BaTeSe in Imm2 by PET-MAD-S 1.6 (machine-learned potential) => formation energy per atom -1.51 eV/atom
AlGa₃S₂Se₄ in P1 by r2SCAN => formation energy per atom -0.82 eV/atom
TiVO₃ in R3c by HSE06 (remark: not the ground state; doubtful: it includes the strain energy of another functional's geometry) => formation energy per atom -2.99 eV/atom
Mg₄In₄Ga in Cm by PBEsol => formation energy per atom -0.08 eV/atom
Y₃RuGa₃Ge₂ in P-62m by r2SCAN => formation energy per atom -0.83 eV/atom
HfRu₂Ge in Fm-3m by BLYP (remark: doubtful: it includes the strain energy of another functional's geometry) => formation energy per atom -0.46 eV/atom
Ga₂Al₂PAs₃ in Pmm2 by HSE06 => formation energy per atom -0.56 eV/atom
RbPt2Se3 in R-3m by HSE06 => formation energy per atom -0.82 eV/atom